Computed values

We ran r2SCAN meta-GGA on Sc5TiRu6 (space group Immm) and found that its real permittivity ε′ at 633 nm is 8.1 and its imaginary part of the dielectric function at 633 nm is 13.

We ran r2SCAN meta-GGA on Ac2 Ag1 O4 (space group I4/mmm) and found that its real permittivity ε′ at 633 nm is 1.8 and its imaginary part of the dielectric function at 633 nm is 0.67.

When Ga1 In2 Pd5 (space group Pbam) is calculated with r2SCAN meta-GGA, the real permittivity ε′ at 633 nm is -8.1 and the imaginary part of the dielectric function at 633 nm is 14.

We ran r2SCAN meta-GGA on Ga1 Ni4 Zn5 (space group C2/m) and found that its real permittivity ε′ at 633 nm is -9.2 and its imaginary part of the dielectric function at 633 nm is 13.

When Eu1 Ni2 (space group Fd$\bar{3}$m) is calculated with r2SCAN meta-GGA, the real permittivity ε′ at 633 nm is -1.5 and the imaginary part of the dielectric function at 633 nm is 23.

When Bi1 In1 Sn2 (space group P4/mmm) is calculated with r2SCAN+rVV10, the real permittivity ε′ at 633 nm is -29 and the imaginary part of the dielectric function at 633 nm is 25.

When Ba1 Co4 P4 Sc1 (space group P4/mmm) is calculated with r2SCAN meta-GGA, the real permittivity ε′ at 633 nm is 2.1 and the imaginary part of the dielectric function at 633 nm is 11.

We ran r2SCAN meta-GGA on Ge1 Mg1 Zn1 (space group P4/nmm) and found that its real permittivity ε′ at 633 nm is 29 and its imaginary part of the dielectric function at 633 nm is 10.

When CaMgAuGa (space group C2/m) is calculated with r2SCAN meta-GGA, the real permittivity ε′ at 633 nm is -7.6 and the imaginary part of the dielectric function at 633 nm is 15.

When Cu1 Pt1 Zr1 (space group I4mm) is calculated with r2SCAN meta-GGA, the real permittivity ε′ at 633 nm is 10 and the imaginary part of the dielectric function at 633 nm is 17.

When Y3Ga2Al7 (space group Cmmm) is calculated with r2SCAN meta-GGA, the real permittivity ε′ at 633 nm is -1.1 and the imaginary part of the dielectric function at 633 nm is 25.

We ran r2SCAN meta-GGA on B1 La2 Pt6 Rh1 (space group R$\bar{3}$m) and found that its real permittivity ε′ at 633 nm is -0.46 and its imaginary part of the dielectric function at 633 nm is 23.

We ran r2SCAN meta-GGA on Ni3 Pd1 Zn4 (space group R$\bar{3}$m) and found that its real permittivity ε′ at 633 nm is -5.9 and its imaginary part of the dielectric function at 633 nm is 13.

When Pt1 Rh3 Ru2 (space group Cmcm) is calculated with r2SCAN meta-GGA, the real permittivity ε′ at 633 nm is -33 and the imaginary part of the dielectric function at 633 nm is 34.

When C2 Ga1 Se1 Ti4 (space group P$\bar{6}$m2) is calculated with r2SCAN meta-GGA, the real permittivity ε′ at 633 nm is 3.3 and the imaginary part of the dielectric function at 633 nm is 18.

We ran r2SCAN meta-GGA on Ir3 Si1 Y2 (space group R$\bar{3}$m) and found that its real permittivity ε′ at 633 nm is 3.0 and its imaginary part of the dielectric function at 633 nm is 22.

When Mg1 Sr2 Zn1 (space group P4/mmm) is calculated with r2SCAN meta-GGA, the real permittivity ε′ at 633 nm is -5.1 and the imaginary part of the dielectric function at 633 nm is 12.

We ran r2SCAN meta-GGA on Au1 Ga2 Y5 (space group I4/mcm) and found that its real permittivity ε′ at 633 nm is -7.6 and its imaginary part of the dielectric function at 633 nm is 13.

When Al8 Rh2 Ti1 (space group Immm) is calculated with r2SCAN meta-GGA, the real permittivity ε′ at 633 nm is 8.1 and the imaginary part of the dielectric function at 633 nm is 21.

When Pt1 Sn2 (space group Pnnm) is calculated with r2SCAN meta-GGA, the real permittivity ε′ at 633 nm is 1.3 and the imaginary part of the dielectric function at 633 nm is 12.

When Cu2 Pd5 Zn2 (space group Cm) is calculated with r2SCAN meta-GGA, the real permittivity ε′ at 633 nm is -9.3 and the imaginary part of the dielectric function at 633 nm is 18.

When Ir1 P1 Zr1 (space group Pnma) is calculated with r2SCAN meta-GGA, the real permittivity ε′ at 633 nm is 12 and the imaginary part of the dielectric function at 633 nm is 28.

We ran r2SCAN meta-GGA on Ag1 Au4 Ge3 Sr2 (space group P$\bar{4}$m2) and found that its real permittivity ε′ at 633 nm is 0.21 and its imaginary part of the dielectric function at 633 nm is 20.

When ScAg6Zn8 (space group R-3) is calculated with r2SCAN meta-GGA, the real permittivity ε′ at 633 nm is -18 and the imaginary part of the dielectric function at 633 nm is 21.

When C1 In1 La2 Y1 (space group P4/mmm) is calculated with r2SCAN meta-GGA, the real permittivity ε′ at 633 nm is 3.9 and the imaginary part of the dielectric function at 633 nm is 17.

We ran r2SCAN meta-GGA on BaRu2BP (space group I4mm) and found that its real permittivity ε′ at 633 nm is 5.3 and its imaginary part of the dielectric function at 633 nm is 11.

We ran r2SCAN meta-GGA on Co3 Rh1 (space group Pm$\bar{3}$m) and found that its real permittivity ε′ at 633 nm is -7.2 and its imaginary part of the dielectric function at 633 nm is 28.

When Au1 Rh2 Se4 (space group Fd$\bar{3}$m) is calculated with r2SCAN meta-GGA, the real permittivity ε′ at 633 nm is 9.2 and the imaginary part of the dielectric function at 633 nm is 13.

When CaLaCu2Si2 (space group P-3m1) is calculated with r2SCAN meta-GGA, the real permittivity ε′ at 633 nm is -1.6 and the imaginary part of the dielectric function at 633 nm is 11.

We ran r2SCAN+rVV10 on Au1 Sb3 (space group R$\bar{3}$m) and found that its real permittivity ε′ at 633 nm is -40 and its imaginary part of the dielectric function at 633 nm is 19.

When NbVCrMn (space group F-43m) is calculated with r2SCAN meta-GGA, the real permittivity ε′ at 633 nm is 7.3 and the imaginary part of the dielectric function at 633 nm is 29.

We ran r2SCAN meta-GGA on Nb3Mo4 (space group I4/mmm) and found that its real permittivity ε′ at 633 nm is -3.0 and its imaginary part of the dielectric function at 633 nm is 28.